compound; space group; system; theory; average nearest-neighbor distance [angstrom]; film thickness (nucleus to nucleus) [angstrom]; minimum atomic pair distance r_min [angstrom]
tetragonal LaTeSe2O(100) surface; P4/nmm; film thickness 6.2 Å; DFT-r2SCAN; 2.493; 4.278; 2.284